According to DFT (r2SCAN), an Au$_{2}$InSn(100) slab (Pmmn, No. 59) (6.4 Å film) has a WF of 4.31 eV. At the DFT (r2SCAN) level, Cd substituting for Na in CsRbNa2S2 (P4mm) (1 in 8) shows a ΔE$_{sub}$ of 2.23 eV. At the hybrid DFT (HSE06) level, the $\mathrm{P_{i}}^{×}$ defect in CsNbP$_{2}$O$_{8}$ (C2/m, No. 12) (36-atom cell, from the pure elements) (remark: doubtful: it includes the strain energy of another functional's geometry) shows a formation energy E$_{f}$ of 3.42 eV. At the hybrid DFT (HSE06) level, the $\mathrm{V_{C}}^{×}$ defect (next to 4 Ta and 2 Zr) in ZrTa$_{3}$C$_{4}$ (I4/mmm, No. 139) (32-atom cell, from the pure elements) (remark: doubtful: it includes the strain energy of another functional's geometry) shows a formation energy E$_{f}$ of 0.84 eV. According to HSE12, a LaPb(001) slab (I4$_{1}$/amd, No. 141) (22.1 Å film) has a WF of 2.88 eV. According to r2SCAN+rVV10, a NbPd$_{4}$(100) slab (I4/m, No. 87) (15.6 Å film) has a WF of 4.48 eV. At the DFT (r2SCAN) level, the $\mathrm{V_{Ni}}^{×}$ defect in Sc$_{4}$Pd$_{2}$NiZn (R$\bar{3}$m, No. 166) (32-atom cell) shows a mean radial shift ⟨Δr⟩ of the defect's first neighbours (negative if inward) of 0.006 Å and a largest atomic shift in the host crystal of 0.033 Å. According to DFT (PBEsol), Hf$_{4}$O$_{3}$N$_{2}$ (C2/m, No. 12) has an electronic DOS in a window of about ±0.4 eV centered on the Fermi energy of 0.228 states/eV per atom and an enthalpy of mixing ΔH$_{mix}$ from the I4/m end members Hf$_{4}$O$_{5}$ and Hf$_{4}$N$_{5}$ of -124.5 meV per atom. According to BLYP, a LaIr$_{2}$Ga$_{2}$(100) slab (P4/nmm, No. 129) (4.3 Å film) (remark: doubtful: it includes the strain energy of another functional's geometry) has an E$_{surf}$ of 0.96 J/m2. At the DFT (r2SCAN) level, Y substituting for Sc in Mg7Sc (Fm-3m) (1 in 8) shows an a-axis length of 9.060 Å, an average distance from the dopant site to its 12 nearest neighbors of 3.254 Å and a relative change in mean atomic volume of 0.811 %. At the DFT (r2SCAN) level, the $\mathrm{La_{Y}}$ defect in Y$_{2}$AgNi$_{3}$Ge$_{4}$ (C222, No. 21) (1 in 6) shows an a-axis length of 5.830 Å, a length of lattice vector b of 5.866 Å, a unit-cell edge length c of 9.856 Å, an average distance from the dopant site to its 17 nearest neighbors of 3.228 Å and a relative change in mean atomic volume of 1.350 %. According to DFT (PBEsol), an YAl$_{3}$O$_{6}$(100) slab (C2/c, No. 15) (9.6 Å film) has an E$_{surf}$ of 2.00 J/m2. According to r2SCAN+D3(BJ), Ag$_{2}$RuBr$_{6}$ (R$\bar{3}$, No. 148) has a mean atomic volume of 26.1 Å³/atom. At the MS0 level, Hf$_{4}$S$_{2}$Se$_{5}$Te (P3m1, No. 156) shows an electronic DOS in a window of about ±0.4 eV centered on the Fermi energy of 0.143 states/eV per atom. According to sX-LDA, the (0001) surface of AcAt3 (P63/m) (9.8 Å film) has a theoretical smallest valence-to-conduction band gap at the same k-point of 3.312 eV. According to DFT (PBEsol), the $\mathrm{Ge_{As}}$ defect in ordered GaP$_{0.75}$As$_{0.25}$ (P222$_{1}$, No. 17) (1 in 4) has a theoretical widest band gap in the vicinity of the Fermi level of 1.039 eV and a theoretical E$_{gap}$ (HOMO-LUMO) of 0.000 eV. In the lab, GaP0.75As0.25 (alloy, F-43m) shows a band gap of 2.12 eV (300 K, indirect, single-crystal epitaxial film, optical measurement). According to DFT (PBEsol), a Ti$_{5}$Co$_{6}$Cu(001) slab (Immm, No. 71) (6.0 Å film) has an E$_{surf}$ of 2.42 J/m2. At the PBEsol+DMFT level, a TiCuSb(001) slab (I4/mmm, No. 139) (13.4 Å film) shows a maximum dynamically screened moment of a d shell in the paramagnetic state of 0.429 Bohr magnetons, a max. instantaneous d moment of 1.709 Bohr magnetons and a quasiparticle mass enhancement of 1.329. At the DFT (r2SCAN) level, the (001) surface of TaNb11 (Immm) (9.8 Å film) shows a WF of 3.52 eV. According to HSEsol, a Ta$_{2}$MoPd(110) slab (P4/mmm, No. 123) (4.6 Å film) has a WF of 4.38 eV. According to DFT (PBEsol), a CsUAuTe$_{3}$(110) slab (Cmcm, No. 63) (4.2 Å film) has a magnetization M of 0.33 Bohr magnetons per atom. According to hybrid DFT (HSE06), the $\mathrm{Mg_{Zn}}^{×}$ defect (site 2 of 5) in Mg$_{2}$CdZn$_{5}$O$_{8}$ (R3m, No. 160) (48-atom cell, from the pure elements) has a formation energy E$_{f}$ of -2.30 eV. According to hybrid DFT (HSE06), Mn$_{2}$FePdNi$_{2}$ (P4mm, No. 99) has a magnetization M of 2.20 Bohr magnetons per atom. According to rSCAN, Ta substituting for Pt in Pt2Al3 (P-3m1) (1 in 18) (remark: doubtful: it includes the strain energy of another functional's geometry) has a ΔE$_{sub}$ of 5.01 eV. At the optB86b-vdW level, the (10-10) surface of InSbTe2 (R-3m) (7.7 Å film) shows an E$_{vac}$ − E$_{VBM}$ of 4.60 eV. At the vdW-DF-C09 level, the $\mathrm{La_{i}}^{×}$ defect in LaPd$_{3}$In$_{2}$ (P6$_{3}$/mmc, No. 194) (36-atom cell) shows an electronic DOS in a window of about ±0.4 eV centered on the Fermi energy of 0.513 states/eV per atom. According to DFT (PBEsol), Ga$_{2}$CrAlO$_{6}$ (R3, No. 146) has a theoretical band gap of 1.93 eV. According to DFT (PBEsol), a SrRh$_{2}$Bi$_{2}$(010) slab (P2$_{1}$/m, No. 11) (9.5 Å film) has an electronic DOS in a window of about ±0.2 eV centered on the Fermi energy of 0.739 states/eV per atom. According to DFT (r2SCAN), a MgAgCu$_{2}$(100) slab (I$\bar{4}$m2, No. 119) (5.8 Å film) has an E$_{surf}$ of 1.25 J/m2. At the DFT (r2SCAN) level, a TaNb$_{2}$CrN$_{2}$(100) slab (P4/nmm, No. 129) (4.6 Å film) shows a WF of 3.89 eV. At the hybrid DFT (HSE06) level, the $\mathrm{Li_{Mg}}$ defect (next to 12 Mg) in Mg$_{7}$Sb (Fm$\bar{3}$m, No. 225) (1 in 28) (remark: doubtful: it includes the strain energy of another functional's geometry) shows a ΔE$_{sub}$ of 0.05 eV. At the DFT (PBEsol) level, ordered Hf$_{0.5}$Ti$_{0.5}$C (P4/nmm, No. 129) shows an electronic DOS in a window of about ±0.4 eV centered on the Fermi energy of 0.158 states/eV per atom.